clean AlN(101̄0) slab, surface Al atom (bonded to 3 N, and to C of the adsorbate; 0.1 Å below the adsorbate-free surface's top heavy atom) beside intact adsorbed MgCp2, adsorbed at a surface density of 1.08 × 10¹⁴ per cm² | HSE06 ΔSCF on r2SCAN+rVV10 geometries (remark: its lab check passed, but had no case like this; partly dissociated, with a bond stretched by over 18%) | core-level Al 2p3/2 binding-energy shift (relative to the substrate's own line): 0.87 eV
In-Ga-Zn oxide (amorphous, 1:4:1 metal atomic ratio), O atom (bonded to 2 In and 1 Ga; 3.35 Å from the defect) at an O vacancy holding one H (charge -1; as H on metal; the missing O was bonded to 1 In and 2 Ga; nearest metals Ga at 1.5 Å, In at 1.6 Å, Ga at 2.3 Å, Ga at 3.3 Å and Zn at 3.6 Å) | LAK on r2SCAN geometries (remark: such values missed their lab check; a learned potential made the glass; metals trap two of the electrons, and in HSE06 such forms are almost never as stable as charge +1) | quadrupole coupling C_Q of ¹⁷O: 5.32 MHz
gaseous AlMe(hfac)⁻, singlet, anion of: (hexafluoroacetylacetonato)(methyl)aluminium | B2GP-PLYP-D3(BJ)//ωB97X-D3(BJ) (remark: a ground state's spin is unsure) | electronic energy of the triplet relative to the singlet: 0.29 eV
SnLa [#63], r2SCAN-relaxed structure, c < a < b | LAK + Boltzmann transport with a constant mean free path (remark: not checked against measurements) | transverse orbital magnetoresistance Δρ/ρ (averaged over three axes, with field times mean free path at 100 T nm): 0.96 % | transverse orbital magnetoresistance Δρ/ρ (averaged over three axes, with field times mean free path at 1000 T nm): 37 % | longitudinal orbital magnetoresistance Δρ/ρ (averaged over three axes, with field times mean free path at 100 T nm): 0.54 % | longitudinal orbital magnetoresistance Δρ/ρ (averaged over three axes, with field times mean free path at 1000 T nm): 24 %